| Compound | Space group | System | Method | Remark | Result |
|---|---|---|---|---|---|
| CrFe$_4$Ir | F$\bar{4}$3m, No. 216 | neutral V$_{Ir}$ defect, 24 atoms per supercell | GGA-PBEsol | doubtful | mean outward displacement of first-shell atoms from the defect site -0.002 Å; largest displacement of a host atom 0.010 Å |
| NbSe$_2$H | R3m, No. 160 | - | rVV10 | - | volume 17 Å3/atom |
| PdAu2Cu2Zn2 | C2/m | (001) surface, 6.3 Å film | r2SCAN+SOC | - | calculated band-gap energy 0.0 eV |
| Ra2CaPtO6 | Fm-3m | Cl substituting for O, 1 in 24 | r²SCAN | - | ΔE$_{sub}$ 0.7 eV |
| Au$_3$InAl(010) surface | P2$_1$/m, No. 11 | 6.4 Å thin film | v2-sregTM | - | WF 4.5 eV |
| LuH$_2$Br | R$\bar{3}$m, No. 166 | two-dimensional crystal, 2-layer slab | HSE06+D3 | - | EA 2.8 eV |
| LaZnAsN | P6$_3$mc, No. 186 | - | r²SCAN | - | calculated band-gap energy 0.0 eV |
| MoCo$_3$Si$_4$ | R3, No. 146 | - | PET-OMat-S (machine-learned potential) | - | E$_{form}$ -0.4 eV/atom |
| Mg4PtPdGe2 | P-6m2 | - | DFT-LDA | - | calculated band-gap energy 0.0 eV |
| Co$_2$PdNi | I$\bar{4}$m2, No. 119 | neutral V$_{Pd}$ defect, vs. pure elements, 32 atoms/cell | r2SCAN+rVV10 | - | formation energy 1.9 eV |
| Hf$_3$Cu$_4$Si$_4$ | C2/m, No. 12 | - | GGA-PBEsol | - | D(E) averaged from about 0.4 eV below to about 0.4 eV above E$_F$ 0.392 states/eV per atom |
| Ga$_7$P$_3$As$_2$Sb$_2$ | Cm, No. 8 | - | HSE | doubtful: it includes the strain energy of another functional's geometry | E$_{form}$ -0.4 eV/atom |